Calculated properties

Within ωB97M-V/SMD//B3LYP-D4, the aqueous oxidation of the Si-B bond of SiH2(OH)-BH3⁻ (a cluster model of boron-doped silicon) by HO2⁻ (single-step oxidation in 1 M etchant, 3 extra water molecules treated explicitly) (remark: this method missed its lab check; continuum solvation is poor at so high a charge) is found to have a largest free energy barrier at 25 °C measured from the reactants or any preceding minimum of 87.8 kJ mol⁻¹, a log10(k_Eyring/s⁻¹) per bond at 25 °C with 1 mol/L etchant of -2.6 and a decimal logarithm of the second-order Eyring rate coefficient per bond in dm³ mol⁻¹ s⁻¹ at 25 °C and infinite dilution of -2.6.

aqueous-phase scission of the silicon–oxygen bond in Si(OH)2F-OSi(OH)3 (a molecular model for SiO2) by H3PO4 (extra explicit waters: 3, etchant: 1 M, mechanism: associative, path: alternative to the lowest found) was studied in PBE0-D3(BJ)/SMD//B3LYP-D4 (remark: this method missed its lab check), where its largest free energy barrier at 25 °C measured from the reactants or any preceding minimum equals 53.7 kJ mol⁻¹.

Within r2SCAN-D4/SMD//B3LYP-D4, the aqueous cleavage of the Si-N bond of SiF3-NHSiH3 (a cluster model of silicon nitride) by NH3 (3 further explicit waters, etchant at 1 mol/L, associative path) (remark: this method missed its lab check; ωB97M-V's Si-N barriers are far below those from measured etch rates) is found to have a largest free energy barrier at 25 °C measured from the reactants or any preceding minimum of 53.1 kJ mol⁻¹ and a log10(k_Eyring/s⁻¹) per bond at 25 °C with 1 mol/L etchant of 3.5.

Within r2SCAN-D4/SMD//B3LYP-D4, the breaking of the Si-N bond in a cluster model of SiCN, Si(CH2SiH3)(OH)2-NHSiH3, on reaction with OH⁻ in the aqueous phase (extra explicit waters: 3, etchant: 1 M, mechanism: associative, path: alternative to the lowest found) (remark: this method missed its lab check; ωB97M-V's Si-N barriers are far below those from measured etch rates) is found to have a largest free energy barrier at 25 °C measured from the reactants or any preceding minimum of 70.6 kJ mol⁻¹.